Calculated properties

rutile SnO2 (P4_2/mnm, No. 136), Zn–Nb complex (Zn_Sn–Nb_Sn), charge +1, spin 1, about C1 symmetry, nucleus: Sn with 6 O at 2.03 to 2.08 Å, 4.7 Å from the atom with the most spin / PBEsol on HSE06 geometries (remark: not a gapped ground state in this method; the isotropic part lacks core polarization) / isotropic ¹¹⁹Sn hyperfine coupling a 27.8 MHz / axial ¹¹⁹Sn hyperfine coupling b (A∥ = a + 2b) -0.13 MHz